Computed values

LAK + Landauer transport run on CsCl-type NiAl Σ3 (111)[1-10] symmetric tilt boundary with Si replacing Al, 1.76 solute atoms/nm² (remark: the same calculation in r2SCAN missed its lab check on pure metals' clean boundaries; may not be converged) finished: solute contribution to the specific grain boundary resistance = 0.032 fΩ m², resistance–area product (RA) = 0.750 fΩ m², 1 − T̄ (T̄ = mean electron transmission probability) = 44.7 %, area-normalised Landauer conductance, G/A = 0.5963 ×10¹⁵ S/m²